compound; symmetry; system; method; remark; result; experiment
zinc blende gallium nitride; -; biaxially strained by -1.6% in the (001) plane; HSE; -; calculated band gap 3.06 eV; unstrained GaN (zincblende, F-43m): band gap = 3.28 eV (0 K)
orthorhombic MnCo2Al3; Cmmm; -; PBEsol+SOC; not the ground state; magnetization M 0.00 μB per atom; -
orthorhombic ordered ScP0.25As0.75; Cmmm; uniaxial strain ε = -3% along [010]; HSE; -; calculated band gap 0.00 eV; -
cubic MnRhPtGa; F-43m; lattice fixed to that of MnRhPtAl; HSE; -; "electronic density of states near the Fermi level (within about 0.2 eV) 0.204 states/eV per atom; near-EF spin polarization 64.97 %; largest local spin magnetic moment μ_spin 4.239 Bohr magnetons"; -